First-principles data

At the PBE level, an isolated sheet of gallium(II) selenide (biaxially strained in plane by -0.8%) shows a conduction band minimum below the vacuum level of 3.83 eV. According to r2SCAN, an isolated sheet of tungsten telluride has a conduction band minimum below the vacuum level of 3.74 eV. According to r2SCAN, an isolated sheet of In1 Nb2 S4 Se4 Y1 (remark: doubtful) has a conduction band minimum below the vacuum level of 5.51 eV. According to SCAN, a sheet of NiI2 (remark: not the ground state) has a conduction band minimum below the vacuum level of 4.38 eV. At the PBEsol level, an isolated sheet of Bi1 S3 Sb1 (biaxially strained in plane by +0.8%) shows a conduction band minimum below the vacuum level of 5.17 eV. At the revPBE level, an isolated sheet of Bi1 Sb5 Te9 (uniaxially strained in-plane by +2%, normal to a shortest lattice vector, remaining dimensions unchanged) shows a conduction band minimum below the vacuum level of 4.44 eV. According to PBE+D4+U, an isolated sheet of zinc(II) oxide (biaxially strained in plane by +0.75%) has a conduction band minimum below the vacuum level of 3.24 eV. According to PBEsol, an isolated sheet of Cr1 O6 W1 (using the WMoO6 cell parameters) (remark: doubtful) has a conduction band minimum below the vacuum level of 7.04 eV. According to PBE, an isolated sheet of bismuth(III) telluride has a conduction band minimum below the vacuum level of 4.51 eV. At the r2SCAN level, a sheet of MgP2SnS6 (+1.6% biaxial strain in its plane) shows a conduction band minimum below the vacuum level of 3.81 eV. At the HSE06@PBE level, an isolated sheet of hafnium diselenide (uniaxially strained in-plane by +2.4%, normal to a shortest lattice vector) shows a conduction band minimum below the vacuum level of 4.57 eV. According to r2SCAN, an isolated sheet of S1 Se1 W1 has a conduction band minimum below the vacuum level of 3.80 eV. According to PBE+D3(BJ), an isolated sheet of C1 Ge2 O2 (biaxially strained in plane by -3%) has a conduction band minimum below the vacuum level of 5.66 eV. At the revPBE level, an isolated sheet of Mo1 S4 W1 (uniaxial strain of +1.6% parallel to the shortest primitive vector) shows a conduction band minimum below the vacuum level of 4.21 eV. According to HSE06@PBE, an isolated sheet of cadmium(II) iodide has a conduction band minimum below the vacuum level of 3.58 eV. At the PBEsol level, an isolated sheet of chromium oxybromide (biaxially strained in plane by -3%) shows a conduction band minimum below the vacuum level of 4.49 eV. According to PBE+SOC, an isolated sheet of Ge3 Se4 Sn1 (remark: doubtful) has a conduction band minimum below the vacuum level of 3.38 eV. At the PBEsol level, a sheet of CuTe2Cl shows a conduction band minimum below the vacuum level of 4.16 eV. At the r2SCAN level, an isolated sheet of Br8 Cd1 Zn3 shows a conduction band minimum below the vacuum level of 3.35 eV. At the PBE level, a sheet of ZrSeTe (remark: doubtful) shows a conduction band minimum below the vacuum level of 5.26 eV. At the RPBE level, a sheet of BSb shows a conduction band minimum below the vacuum level of 3.97 eV. At the RPBE+SOC level, an isolated sheet of Mo2 S6 W1 shows a conduction band minimum below the vacuum level of 4.20 eV. At the rSCAN level, a sheet of SnSSe (remark: doubtful) shows a conduction band minimum below the vacuum level of 5.92 eV. According to PBEsol, an isolated sheet of Hf1 S1 Te1 (biaxially strained in plane by +2.25%) (remark: doubtful) has a conduction band minimum below the vacuum level of 5.35 eV. At the PBEsol level, an isolated sheet of Br2 Ge1 La2 (biaxially strained in plane by +1.6%) shows a conduction band minimum below the vacuum level of 4.21 eV. According to LDA, an isolated sheet of Mo3 S4 Se2 (biaxially strained in plane by +1%) (remark: doubtful) has a conduction band minimum below the vacuum level of 4.59 eV. At the SCAN level, an isolated sheet of S4 Se2 W3 (remark: doubtful) shows a conduction band minimum below the vacuum level of 3.50 eV. According to PBE, an isolated sheet of Hf1 S4 Zr1 (biaxially strained in plane by +1.5%) has a conduction band minimum below the vacuum level of 5.16 eV. According to HSE06@PBE, an isolated sheet of thallium(I) iodide (biaxially strained in plane by +0.5%) has a conduction band minimum below the vacuum level of 2.49 eV. At the HSE06 level, an isolated sheet of S1 Se3 Si1 Sn1 (using the SnGeSSe3 cell parameters) (remark: doubtful) shows a conduction band minimum below the vacuum level of 5.59 eV. At the PBE level, an isolated sheet of Hf2 S3 Se4 Sn2 Te1 (biaxially strained in plane by +1%) shows a conduction band minimum below the vacuum level of 5.67 eV. At the PBEsol level, an isolated sheet of Hf1 Se4 Zr1 shows a conduction band minimum below the vacuum level of 5.16 eV.